P63/mmc VP(10-10) on I41/a SrAu2O4(101) | r2SCAN+rVV10 with HSE06 band edges (remark: this method failed a lab check: a barrier's change between two metals on one substrate) | E<sub>c</sub> − E<sub>F</sub> at the interface 0.442 eV | E<sub>F</sub> − E<sub>v</sub> at the interface 2.69 eV
PdCoO<sub>2</sub>(01-12) on top of RbH(100) | r2SCAN+rVV10 with HSE06 band edges (remark: this method failed a lab check: a barrier's change between two metals on one substrate) | E<sub>c</sub> − E<sub>F</sub> at the interface 2.39 eV | E<sub>F</sub> − E<sub>v</sub> at the interface 1.51 eV